compound, space group, method, mixing energy relative to Sr₂TiO₄ and Sr₂HfO₄ in the I4/mmm structure [meV atom⁻¹]
HfO₈Sr₄Ti, Cmmm, r2SCAN meta-GGA, 3.555